DFT results

Within RPBE//rev-vdW-DF2, the reaction O2* → 2 O* on Ru(10-15) precovered with 2.2 tmm per nm² (1.35 nm² cell, tmm: trimethylenemethane) (remark: counts from the reactant's rearranged layer; the search may have missed a lower arrangement of the layer; no saddle was found on the path; the clean surface's value is doubtful) is found to have an energy of the proposed path's top less that on the clean surface, both relative to the gas of -0.12 eV.